Computed values

IGZO (InGaZnO4) in #10, Hf(In)–F(i), ordered cation arrangement, at the In site with 6 O nearest neighbours, mean distance 2.19 Å, net magnetization 0 μB in charge state +2 and 1 μB in charge state +1
functional: HSE06
remark: the same atoms are lower as another defect
configuration coordinate displacement ΔQ for the +2/+1 transition: 4.48 amu^½ Å
peak atomic displacement for the +2/+1 charge-state pair: 0.45 Å

stepped Al(100) surface with a single In adatom at a close-packed step
functional: transition-state theory on PBEsol with r²SCAN+rVV10's prefactor
remark: the same calculation in r2SCAN+rVV10 missed its lab check on barriers
ledge-diffusion hop rate per path along the step bottom at 25 °C: 5.7e+09 s⁻¹
ledge-diffusion hop rate per path along the step bottom at 100 °C: 1.8e+10 s⁻¹
ledge-diffusion hop rate per path along the step bottom at 250 °C: 6.6e+10 s⁻¹

HZO (HfZrO4) in #7, Va(O)–Va(Zr), on the O sublattice with 1 Hf and 2 Zr neighbours, average bond length 2.11 Å, total magnetization 1 μB for q = -1 and 0 μB for q = -2
functional: r2SCAN
remark: one charge is never the lowest (negative U); such values missed their lab check
Franck–Condon shift dFC in charge state -1, from the geometry of charge state -2: 0.74 eV
Huang-Rhys parameter for charge state -1, from the relaxed geometry of charge state -2: 20
ħω_eff, charge state q = -1, along the -1/-2 configuration coordinate: 27 meV
Franck–Condon shift dFC in charge state -2, from the geometry of charge state -1: 1.37 eV
Huang-Rhys parameter for charge state -2, from the relaxed geometry of charge state -1: 41
ħω_eff, charge state q = -2, along the -1/-2 configuration coordinate: 29 meV

monoclinic HfO2(001) on amorphous SiO2, O atom (bonded to 1 Si at 1.57 Å and 1 Hf at 1.96 Å with an angle of 158°; 4.3 Å from the defect's centre; 0.8 Å into the amorphous SiO2 from the interface) at interstitial H (charge -1; 0.5 Å into the amorphous SiO2 from the interface) in a stack
functional: HSE06 ΔSCF
remark: atoms' shifts narrowly missed their lab check; one small model of the interface; includes this model's interface dipole
O 1s BE shift vs. the mean BE inside defect-free m-HfO2: -0.38 eV

additional H atom in a-Ta75Si25, single cell, lowest-energy site, Ta neighbors at 1.99, 2.02, 2.07 and 2.11 Å, no ZPE
functional: PBEsol on rescaled r²SCAN geometries
remark: the same calculation in r2SCAN missed its lab check on diffusion barriers; a learned potential made the glass
ΔE_sol per atom from H2(g) at the lowest-energy site: -0.63 eV

perovskite SrTiO3 with 1 La for Sr and 1 Na for Sr in 4 formula units, lowest arrangement found, stress-free, space group P1, pseudocubic axes a ≤ b ≤ c, single domain at 0 K and fixed strain
functional: r²SCAN+rVV10 with PBEsol's Born charges and ε∞
remark: this method missed its lab check; functionals disagree on how polar it is; the soft mode is very sensitive to the pseudopotentials; the cell is polar, so this may be a frozen ferroelectric's response; its symmetry isn't settled; its force constants are noisier than usual; omits the quantum motion that keeps real SrTiO3 non-polar
induced polarisation along the b axis at 1 MV/cm (softer polarity): 20.29 μC/cm²
volumetric capacitive energy density at 1 MV cm⁻¹ along b, for the field sign giving the larger induced polarization: 5.90 J/cm³

amorphous In-Ga-Zn oxide (In:Ga:Zn = 1:1:2), O atom (bonded to 2 In and 2 Zn; to 2 In and 1 Zn without the defect; 3.08 Å from the defect) at an O vacancy (charge 0; the missing O was bonded to 1 In, 1 Ga and 2 Zn; nearest metals Ga at 1.6 Å, In at 1.6 Å, Zn at 2.7 Å, Zn at 2.9 Å and Ga at 3.1 Å)
functional: HSE06 on r²SCAN geometries
remark: such values missed their lab check; a learned potential made the glass
¹⁷O NMR quadrupolar coupling parameter C_Q: -3.10 MHz

gas-phase reaction SnCl2 + PH3 → Sn(PH2)Cl + HCl
functional: transition-state theory with Eckart tunneling on PBE0-D3(BJ)//ωB97X-D3(BJ)
remark: the same calculation in ωB97M-V missed its lab check on rates
log10 rate constant (cm3 molecule-1 s-1, 100 °C, high-P limit): -22.3
log10 rate constant (cm3 molecule-1 s-1, 200 °C, high-P limit): -20.3
log10 rate constant (cm3 molecule-1 s-1, 300 °C, high-P limit): -19.0
log10 rate constant (cm3 molecule-1 s-1, 400 °C, high-P limit): -18.0

InN in P63mc, cleavage on the (10-10) plane, wurtzite structure, cut between atomic planes 2.05 Å apart, with In and N outermost on both sides
functional: r2SCAN
rigid-body separation energy E_sep at a crack opening of 1.4 Å: 2.609 J/m^2
rigid-body separation energy E_sep at a crack opening of 1.9 Å: 3.018 J/m^2
rigid-body separation energy E_sep at a crack opening of 2.6 Å: 3.271 J/m^2
rigid-body separation energy E_sep at a crack opening of 3.6 Å: 3.382 J/m^2
energy per unit area to pull the two halves far apart without relaxation: 3.421 J/m^2

amorphous Zr2Al2O7, one H2 molecule, at one cell's bottleneck, centred 1.3 Å from the nearest atom of the undisturbed glass, closest contact H to O 1.61 Å, at the transition state
functional: r²SCAN+rVV10
remark: a learned potential made the glass; bonds of the glass change; for the intact gas, which may also react with the glass; the gas reacts beyond the saddle
net AIM charge on the molecule: -0.04 e
guest molecule bond length: 0.772 Å
maximum displacement d_max of any glass atom: 1.98 Å
glass strain energy: 1.51 eV
residual deformation energy of the host after guest removal: 0.05 eV

iridium oxide (IrO2) in #136, Cr impurity, chemical potentials bounded by the elemental phases or spontaneous vacancy formation, competing compounds not considered
functional: RPBE on r²SCAN geometries
remark: not checked against measurements
equilibrium interstitial diffusion activation energy Q in the Ir-rich limit, measured from its lowest-energy site: 4.86 eV
equilibrium interstitial diffusion activation energy Q in the O-rich limit, measured from its lowest-energy site: 6.68 eV

nitrogen at the Σ3 (111) coherent twin boundary with a [1-10] tilt axis in fcc iridium, interstitial solute, areal density 5.21 nm⁻²
functional: LAK + Landauer transport
remark: the same calculation in r2SCAN missed its lab check on pure metals' clean boundaries; may not be converged
additional specific resistance due to the solute: 0.443 fΩ m²
RA product: 0.543 fΩ m²
1 − T̄ (T̄ = mean electron transmission probability): 50.2 %
Landauer conductance per unit area: 0.9251 ×10¹⁵ S/m²

the reactant complex of the gas-phase ligand exchange TaH3Cp2 + Zn(C2H5)2 → TaH2(C2H5)Cp2 + ZnH(C2H5), singlet
functional: ωB97M-V//ωB97X-D3(BJ)
remark: not checked against measurements
H_rel (298 K, separated reactants as zero): -49.3 kJ/mol

MoSi2(110) surface step SiH2Br2(a) → SiHBr2(a) + H(a) (tetragonal phase, Mo/Si-terminated)
functional: r²SCAN+rVV10//rev-vdW-DF2
remark: not checked against measurements
ΔE of reaction with adsorbates at infinite separation: -0.03 eV

clean AlAs(001) with the β form of the centred (4×4) reconstruction, reaction AsH3(g) → AsH2* + H* (dissociative adsorption) at the two atoms of one dimer (bare As and bare As), central dimer of the block, 1.28 nm² supercell
functional: rev-vdW-DF2//r²SCAN+rVV10
remark: r2SCAN+rVV10 missed its lab check on barriers; other bonds change too
reverse activation barrier Ea,r: 0.38 eV

As_Ga defect near the Al2O3-on-In0.5Ga0.5As(110) interface, interface 2 (Al2O3 at the lower (110) face of In0.5Ga0.5As), 0.9 Å into In0.5Ga0.5As, bonded to 3 As + 1 O
functional: TASK
remark: one site in one model; shallow levels aren't counted; includes a wider rearrangement of the stack
energetically favoured charge state with EF at the top of the In0.5Ga0.5As valence band: 0.00 e
q (EF at In0.5Ga0.5As CBM): -1 e